Simulation summary

Zn4GaSn in F-43m by DFT-r2SCAN -> cell volume per atom 17.4 Å3/atom